Simulation summary

formula; system; functional; result
gaseous ReO2Cl3; name: trichlorodioxorhenium; ωB97X-D3(BJ); "distance from central Re to ligand O 1.667 Å; minimum Re–Cl distance between central atom and ligand 2.287 Å; largest Re–Cl separation between centre and ligand 2.305 Å; min ∠Cl-Re-Cl 82 deg; largest chlorine–rhenium–chlorine bond angle 163 deg; smallest ∠(Cl–Re–O) 95 deg"
gaseous ReO2Cl; name: chlorodioxorhenium; ωB97X-D3(BJ); "distance from central Re to ligand O 1.675 Å; internuclear separation R(Re–Cl) 2.209 Å; Cl-Re-O bond angle 123 deg; θ(O–Re–O) 114 deg"
gaseous ReO2(NMe2)⁻; doublet, anion of: (dimethylamido)dioxorhenium; ωB97X-D3(BJ); "distance from central Re to ligand O 1.725 Å; internuclear separation R(Re–N) 1.975 Å; smallest ∠(N–Re–O) 117 deg; largest ∠N–Re–O 118 deg; θ(O–Re–O) 125 deg"
gaseous ReO2Br⁺; doublet, cation of: bromodioxorhenium; ωB97X-D3(BJ); "distance from central Re to ligand O 1.656 Å; internuclear separation R(Re–Br) 2.295 Å; Br-Re-O bond angle 116 deg; θ(O–Re–O) 111 deg"